First-principles data

crystal; symmetry; system; theory; remark; theoretical Eg [eV]; experiment
actinium oxychloride; P4/nmm, #129; (100) slab, 4.2 Å thin film; HSE06; -; 5.57; -
intermetallic TiAl6; C2/m, #12; -; PBEsol; -; 0.00; -
intermetallic SrMg2PtIn; I4mm, #107; (100) slab, 13.1 Å thin film; r2SCAN+SOC; -; 0.00; -
MgHfSb (magnesium hafnium antimonide); P4/nmm, #129; (001) slab, 14.7 Å thin film; LDA; -; 0.00; -
CuCdAlTe3 (copper cadmium aluminum telluride); Cm, #8; (010) slab, 6.5 Å thin film; HISS; -; 1.85; -
CaPdGa2Ge (calcium palladium gallium germanide); I4mm, #107; (100) slab, 8.2 Å thin film; HSE06; -; 0.00; -
BaMn3As3; P63/m; (0001) surface, 4.1 Å film; PBEsol+DMFT; -; 0.00; -
intermetallic Mg3Au2In; P4/mmm, #123; -; r2SCAN+D3(BJ)-ATM; -; 0.00; -
In3Te (indium telluride); P4/mmm, #123; (110) slab, 5.6 Å thin film; HSE06; -; 0.00; -
Ba5Ca; P-62m; -; HISS; -; 0.00; -
intermetallic Zr3Sn; -; film, in (001) orientation,, ~10 Å thick, outermost Sn replaced by Pb; PBEsol; -; 0.00; -
Ga5PAs3Sb; R3m; (11-20) surface, 4.0 Å film; PBEsol; -; 1.45; -
K2Ni3S4 (potassium nickel sulfide); Fddd, #70; -; EV93; -; 0.85; -
Sc2Si3 (scandium silicide); Fdd2, #43; (100) slab, 4.5 Å thin film; HSE06; -; 0.00; -
intermetallic NiAl5; P-3m1, #164; (11-20) slab, 8.4 Å thin film; mBEEF; -; 0.00; -
CaLaCo4P4 (calcium lanthanum cobalt phosphide); P4/mmm, #123; -; HSE06; -; 0.00; -
LaY2RhPd2Sn3; Amm2; -; r2SCAN; -; 0.00; -
InAl3As3Sb; P3m1, #156; (11-20) slab, 8.3 Å thin film; HSE06; -; 1.98; -
intermetallic ScAuZnAl; -; film, in (110) orientation,, ~9 Å thick, outermost Zn replaced by Hg; HISS+SOC; -; 0.00; -
intermetallic Sc3RhAl3Sn2; -; film, in (10-10) orientation,, ~12 Å thick, indexed on the ordered crystal's axes, outermost Sc replaced by Zr; PBEsol; -; 0.00; -
intermetallic Ga5Al7; C2/m, #12; (100) slab, 6.6 Å thin film; OFR2; -; 0.00; -
clinopyroxene SrCoGe2O6; -; (001) slab, 5.3 Å thin film; r2SCAN; -; 1.50; -
Sn2CdPb2SeTe4; Amm2, #38; -; HSE06; -; 0.00; -
Zr2CoGe (zirconium cobalt germanide); P2_1/m, #11; (001) slab, 6.9 Å thin film; PBEsol; -; 0.00; -
Pd4Se2Te3S3; P1, #1; -; HSE06; -; 0.00; -
Sr2Si2S5O; I4/mmm, #139; -; HSE06; -; 0.00; -
YbAg2Si2; I4/mmm; -; OFR2; 4f levels left out; 0.00; -
intermetallic Y4Rh2Au; R-3m, #166; -; HSE06; -; 0.00; -
RhMn3Te8 (rhodium manganese telluride); R-3m, #166; two-dimensional (2D) nanosheet, 2-layer; PBEsol+DMFT; -; 0.00; -
zirconium disulfide; R-3m, #166; two-dimensional (2D) nanosheet, 5-layer; HISS; -; 2.26; bulk ZrS2 (1T, P-3m1): band gap = 1.68 eV
intermetallic Fe3Co5Ni2; Cm, #8; -; BEEF-vdW; -; 0.00; -
CaMnFeSi2 (calcium manganese iron silicide); I-4m2, #119; (100) slab, 3.8 Å thin film; PBEsol; -; 0.00; -